DFT results

In$_{5}$PtCa (P4/mmm)
functional: PBEsol
formation enthalpy: -0.43 eV/atom

Ga$_{4}$CO$_{4}$ (I-4)
functional: SevenNet-l3i5 (machine-learned potential)
formation enthalpy: -1.29 eV/atom